Computed values

trigonal CoNi2Ge6 (space group P-3m1) | DFT-PBE | volumetric mass density: 7.220 g cm⁻³ | nearest-neighbor distance averaged over all atoms: 2.461 Å | a-axis length: 4.048 Å | unit-cell edge length c: 9.918 Å | Ge-site bond distance averaged over the first neighbor shell: 2.600 Å
fluorite-type PtSn2 | DFT-PBEsol | volumetric mass density: 10.70 g cm⁻³ | nearest-neighbor distance averaged over all atoms: 2.794 Å | a-axis length: 6.452 Å | mean distance d_avg of the 8 nearest atoms from the Pt site: 2.794 Å [experimental value: a = 6.42 Å (cF12)]